Calculated properties

| compound | space group | case | method | computed VBM–CBM gap [eV] | experimental value |
|---|---|---|---|---|---|
| Ba2 O6 Se1 Sr1 | Fm-3m, no. 225 | (110) surface, 11.8 Å thick film | mBEEF | 2.20 | - |
| Ag2 Ca1 Ge1 S4 | I222, no. 23 | (100) surface, 13.5 Å thick film | HSE06 | 1.88 | - |
| Li2 O6 Ru1 Sn1 | Pnn2, no. 34 | (100) surface, 4.9 Å thick film | vdW-DF | 0.57 | - |
| tetragonal barium molybdate | - | (001) surface, 6.3 Å thick film | HISS | 6.42 | bulk BaMoO4 (scheelite, I41/a): optical gap = 4.5 eV (powder, ball-milled 5 h at 500 rpm, crystallite size 24 nm, UV-Vis absorption) |
| Cd4 Mg1 Se2 Te3 | Cm, no. 8 | (010) surface, 8.9 Å thick film | HSE06 | 2.39 | - |
| Al1 Co1 Y2 | P4/mmm, no. 123 | (110) surface, 7.2 Å thick film | WC | 0.00 | - |
| In3Ga3S2Te4 | Cm | sheet, 1 layer | r2SCAN+D3(BJ) | 1.59 | - |
| Pt2 Ta1 | I4/mmm, no. 139 | (001) surface, 4.2 Å thick film | LDA | 0.00 | - |